Simulation summary

Compound, Space group, Case, Method, Remark, Result
W₄VGe₂Si₈, Fmm2, "neutral vanadium-on-germanium antisite, 45-atom cell, from the pure elements", r2SCAN+SOC, doubtful: it includes the strain energy of another functional's geometry, formation energy 0.58 eV
Ti3Nb3GeSi2, P-62m, -, PET-MAD-S 1.6 (machine-learned potential), -, formation energy -0.70 eV/atom
La-Rh-Pt-Zn compound La₂RhPtZn₄, Amm2, "neutral vacancy on the platinum sublattice (VPt), 32-atom cell, from the pure elements", r2SCAN+SOC, doubtful: it includes the strain energy of another functional's geometry, formation energy 2.08 eV
ordered W₀.₅Mo₀.₅(010) surface, Amm2, 6.7 Å film, GGA-PBEsol, -, work function 4.87 eV
Ba₂P (barium phosphide), Fd3̄m, "(001) surface, 13.1 Å film", HISS, -, work function 2.27 eV
AuO, I41/a, "(110) surface, 9.6 Å film", GGA-PBEsol, doubtful: the gap is so narrow that the bands may be crossed or inverted, calculated band gap 0.02 eV
Sc5ZrN6, C2/m, "O substituting for N (site 2 of 2), 1 in 18", GGA-PBEsol, -, substitution energy -2.38 eV
ScHfRhZn, P4mm, "(110) surface, 4.6 Å film", GGA-PBEsol, -, surface energy 1.63 J/m2